crystal	system	method	remark	result
interstitial oxygen near the interface between amorphous Al2O3 and the underlying amorphous In3GaZn2O8	1.4 Å into the amorphous Al2O3 from interface 2, bonded to 1 Al + 2 O at charge +2, bonded to 3 Al + 1 In at charge -2, Fermi level at the VBM of amorphous In3GaZn2O8, against O2 molecules	HSE06	one site in one model; includes a wider rearrangement of the stack; not checked against measurements	ΔE_f, charge state -2 4.00 eV
O atom adsorbed on Mo(321) at an O precoverage of 7.8 nm⁻²	surface cell area 1.67 nm²	r2SCAN+rVV10//rev-vdW-DF2	the same calculation in rev-vdW-DF2 missed its lab check on clean surfaces; the layer rearranges into a higher form than its reference, and a lower one may exist	E_f (vs. H2O(g), H2(g)) -1.53 eV
CHCHNH2 adsorbed on Co/Si-terminated CoSi2(110)	-	r2SCAN+rVV10//rev-vdW-DF2	the same calculation in rev-vdW-DF2 missed its lab check	formation energy relative to CH4(g), NH3(g) and H2(g) 1.62 eV
F-precovered Ru(0001) (11.8 F per nm²) with adsorbed CH3CHOH	surface cell area 1.02 nm²	optB88-vdW//rev-vdW-DF2	the same calculation in rev-vdW-DF2 missed its lab check on clean surfaces; includes a transfer of charge that depends on the cell, and is probably overstated	formation energy relative to CH4(g), H2O(g) and H2(g) 0.42 eV
NH2NH adsorbed on the (211) face of rhodium already covered with 1.7 cyclopentadienyl ligands per square nanometer	surface cell area 1.78 nm²	r2SCAN+rVV10//rev-vdW-DF2	the same calculation in rev-vdW-DF2 missed its lab check on clean surfaces; the search may have missed a lower arrangement of the layer; the slab's lower magnetic state isn't used	E_f (vs. NH3(g), H2(g)) 0.58 eV
O-vacancy defect near the interface of an amorphous La2O3 film on amorphous HfO2	depth 2.3 Å in a-La2O3 from interface 1, site with 4 La bonds, Fermi level at the a-La2O3 valence-band maximum, referenced to O2 molecules	r²SCAN	one site in one model; a lower electronic state wasn't relaxed; not converged with the cell's size; not checked against measurements	ΔE_f, charge state -2 13.33 eV
SiBrCH3/Mo5Si3(110) (Si-terminated)	-	RPBE//rev-vdW-DF2	the same calculation in rev-vdW-DF2 missed its lab check	ΔE_f [CH4(g)/SiH4(g)/HBr(g)/H2(g) reference] -0.83 eV
H interstitial near the o-HfO2(100)/a-SiO2 interface	1.8 Å into the amorphous SiO2 from interface 1, bonded to 1 O at charge +1, bonded to 1 Si at charge -1, Fermi level at the VBM of orthorhombic HfO2, against H2 molecules	r²SCAN	one site in one model; not checked against measurements	ΔE_f, charge state +1 -2.52 eV; ΔE_f, charge state -1 3.15 eV
atomic H adsorbed on Al-terminated RuAl(100) precovered with 2.5 (EtCp) per nm²	1.61 nm² cell	optB88-vdW//rev-vdW-DF2	the same calculation in rev-vdW-DF2 missed its lab check on clean surfaces; the layer rearranges into a higher form than its reference, and a lower one may exist; the search may have missed a lower arrangement of the layer	reaction energy of formation from gaseous H2 0.13 eV
H interstitial near the amorphous Al2O3/monolayer MoS2 interface	0.4 Å into the monolayer MoS2 from interface 2, bonded to 1 S at charge +1, bonded to 1 S at charge -1, Fermi level at the VBM of monolayer MoS2, against H2 molecules	HSE06+D3(BJ)	one site in one model; not checked against measurements	ΔE_f, charge state +1 -0.21 eV; ΔE_f, charge state 0 1.40 eV; ΔE_f, charge state -1 3.20 eV
Ir(CO)2 adsorbed on the Ir (100) facet	-	RPBE//rev-vdW-DF2	the same calculation in rev-vdW-DF2 missed its lab check	energy of formation from Ir(s), CH4(g), H2O(g) and H2(g) 2.54 eV
Al(CH3O)(CH3) adsorbed on Al-terminated D023-ZrAl3(110)	-	r2SCAN+rVV10//rev-vdW-DF2	the same calculation in rev-vdW-DF2 missed its lab check	energy of formation from Al(s), CH4(g), H2O(g) and H2(g) -0.60 eV